Cu₂MnGeS₄ [I4̄2m], Hg incorporated on the Cu sublattice (HgCu), sublattice concentration 1/8 by DFT (PBEsol) → density of states within about 0.4 eV of the Fermi energy 0.160 states/eV per atom, spin polarization near the Fermi level -55.47 %, total spin moment per cell 19 μB, maximum site-projected spin moment 3.901 μB
Fe2Pt3Ni [P4/mmm] by PET-OMat-S (machine-learned potential) → second-order elastic constant C44 104.2 GPa, ν_H 0.289, polycrystalline longitudinal sound velocity 4.323 km s⁻¹, v_t (polycrystal) 2.355 km s⁻¹, θ_D from elastic constants 326.4 K
Ti2MnSe3S3 [Cm] by HSE06 hybrid DFT → total magnetic moment per atom 0.33 μB per atom
LiPoO2Br [P21/m] by r2SCAN+D3(BJ)-ATM → volume per atom 18.4 Å3/atom